First-principles data

Formula, Case, Functional, Au–O(sulfuryl) bond length [Å], Bond distance between gold and the hydroxyl oxygen [Å]
[Au(SO4)(OH)]2− in water, "linear, singlet, ligand bound by 1 sulfuryl O; ligand, in any protonation state: sulfate", B3LYP-D4/C-PCM with no outer waters, 2.055, 2.010